According to LAK on r2SCAN geometries, a Ga atom (bonded to 4 O; 2.52 Å from the defect) at interstitial H (charge -1; as a hydroxyl; nearest metals Ga at 2.3 Å, Ga at 2.5 Å, Zn at 2.8 Å, In at 2.9 Å and In at 3.0 Å) in a-InGaZnO4 (remark: such values missed their lab check; a learned potential made the glass; it may ionize in a larger cell; metals trap two of the electrons, and in HSE06 such forms are almost never as stable as charge +1; includes a lasting rearrangement of the glass) has a C_Q(⁷¹Ga) of 14.3 MHz.